La-Ru-Pb compound LaRu3Pb2 (P6/mmm) by PET-OMat-S (machine-learned potential) (remark: without LO-TO splitting) → top zone-centre optical mode 219 cm^-1
Sr2HfPbO6 (Fm-3m) by MACE-MPA-0 (machine-learned potential) (remark: without LO-TO splitting) → top zone-centre optical mode 775 cm^-1